{"compound": "SiMe2(NMe2)2 adsorbed on bare β-Si3N4(0001)", "system": "coverage 0.67 per nm², intact", "method": "RPBE-D3//r²SCAN+rVV10", "remark": "not checked against measurements; the surface is metastable, as it has a lower form; at best metastable, as a reacted form is lower in r2SCAN+rVV10", "electronic adsorption energy ΔE_ads, exothermic negative [eV]": -3.07}
{"compound": "WOF₄ adsorbate on a tetragonal WSi₂(112) slab with Si termination and a pre-existing H adlayer of 7.2 atoms nm⁻²", "system": "1.24 nm² cell", "method": "rev-vdW-DF2", "remark": "this method missed its lab check on clean surfaces", "adsorbate binding energy (negative = attractive) [eV]": -0.49}